r2SCAN run on InGaZnO4 (amorphous), O atom (bonded to 1 In and 2 Zn; 3.48 Å from the defect) at an O vacancy (charge 0; the missing O was bonded to 1 In and 3 Zn; nearest metals In at 1.6 Å, Zn at 1.8 Å, Zn at 2.2 Å, Zn at 2.6 Å and In at 3.2 Å) (remark: not checked against measurements; a learned potential made the glass; with the core hole its sign may differ) finished: initial-state O 1s binding-energy shift (relative to its element's mean in the defect-free film) = -0.56 eV, initial-state O 1s binding-energy shift (relative to the same atom without the defect) = 0.10 eV
r2SCAN run on amorphous In-Ga-Zn oxide (In:Ga:Zn = 3:1:2), O atom (bonded to 1 In, 1 Ga and 1 Zn; 3.61 Å from the defect) at interstitial H (charge -1; as H on metal; nearest metals In at 1.7 Å, In at 3.1 Å, In at 3.3 Å, Ga at 3.6 Å and Zn at 3.7 Å) (remark: not checked against measurements; a learned potential made the glass; usually not the lowest form at this charge; without the cell's charged background, about 0.2 eV higher per unit of positive charge; with the core hole its sign may differ) finished: initial-state O 1s binding-energy shift (relative to its element's mean in the defect-free film) = -0.05 eV, initial-state O 1s binding-energy shift (relative to the same atom without the defect) = 0.11 eV
r2SCAN run on amorphous In-Zn oxide (In:Zn = 1:3), O atom (bonded to 1 In and 4 Zn; 3.90 Å from the defect) at interstitial H (charge +1; as a hydroxyl; nearest metals Zn at 2.3 Å, Zn at 2.4 Å, Zn at 2.4 Å, Zn at 2.6 Å and Zn at 2.6 Å) (remark: not checked against measurements; a learned potential made the glass; without the cell's charged background, about 0.2 eV higher per unit of positive charge; with the core hole its sign may differ) finished: initial-state O 1s binding-energy shift (relative to its element's mean in the defect-free film) = 0.22 eV, initial-state O 1s binding-energy shift (relative to the same atom without the defect) = 0.10 eV
r2SCAN run on a-In–Ga–Zn–O with cation ratio In:Ga:Zn = 2:3:1, O atom (bonded to 2 In and 1 Ga; 2.63 Å from the defect) at an O vacancy holding one H (charge -1; as H on metal; the missing O was bonded to 2 In, 1 Ga and 1 Zn; nearest metals In at 1.5 Å, In at 1.8 Å, In at 2.6 Å, In at 2.8 Å and Ga at 3.4 Å) (remark: not checked against measurements; a learned potential made the glass; metals trap two of the electrons, and in HSE06 such forms are almost never as stable as charge +1; without the cell's charged background, about 0.2 eV higher per unit of positive charge; with the core hole its sign may differ) finished: initial-state O 1s binding-energy shift (relative to its element's mean in the defect-free film) = 0.08 eV, initial-state O 1s binding-energy shift (relative to the same atom without the defect) = 0.31 eV